Calculated properties

formula, method, remark, "log10 P_rxn (per collision, T = 100 °C, high-pressure limit)", "log10 P_rxn (per collision, T = 200 °C, high-pressure limit)", "log10 P_rxn (per collision, T = 300 °C, high-pressure limit)", "log10 P_rxn (per collision, T = 400 °C, high-pressure limit)"
the gas-phase addition MoO2Br2 + SiH4 → MoO(SiH3)(OH)Br2, transition-state theory with Eckart tunneling on ωB97M-V//ωB97X-D3(BJ), not checked against measurements; may be far slower at low pressure, -28.0, -23.1, -19.8, -17.4